LiSi (space group Immm) by PW91 → density of states within about 0.2 eV of the Fermi level 0.185 states/eV per atom, mean Fermi velocity 6.567 10⁵ m/s
Pt4GeSi3 (space group Pm), +2.4% biaxial strain in the (100) plane by PBE → density of states within about 0.2 eV of the Fermi level 0.286 states/eV per atom, energy relative to the unstrained cell 13.31 meV/atom, mean in-plane stress, positive in tension 5.399 GPa
CoCuO4 (space group Amm2) by TPSS → density of states within about 0.2 eV of the Fermi level 0.695 states/eV per atom
L12 TiPd3 by PBE (remark: doubtful) → density of states within about 0.2 eV of the Fermi level 0.356 states/eV per atom
TiMo (space group Cmmm), [100]–[010] shear strain: +3.38% by PBEsol → density of states within about 0.2 eV of the Fermi level 1.140 states/eV per atom, mean Fermi velocity 4.612 10⁵ m/s, energy relative to the unstrained cell 2.798 meV/atom, shear stress 1.752 GPa
Mo (space group Im-3m) by r2SCAN → density of states within about 0.2 eV of the Fermi level 0.561 states/eV per atom, mean Fermi velocity 8.299 10⁵ m/s, shear modulus (Hill average) 123.8 GPa, Young's modulus (Hill average) 322.4 GPa, elastic constant C11 489.6 GPa, elastic constant C12 162.9 GPa [experiment: shear modulus = 120 GPa (polycrystal, arc-cast), Young's modulus = 343 GPa (bcc), C11 = 460 GPa (bcc, single crystal, 298 K), C12 = 176 GPa (single crystal, 293 K, ultrasonic)]
VNbO4 (space group P-4m2), under an applied pressure of 6 GPa by PBE → density of states within about 0.2 eV of the Fermi level 0.267 states/eV per atom, spin polarisation near the Fermi level 80.96 %, largest spin moment on one atom 1.584 μB
VMoS2Te2 (space group P-6m2), fixed WMoS2Te2 cell by PBE+D3(BJ) → density of states within about 0.2 eV of the Fermi level 0.582 states/eV per atom, spin polarisation near the Fermi level -40.46 %, largest spin moment on one atom 0.590 μB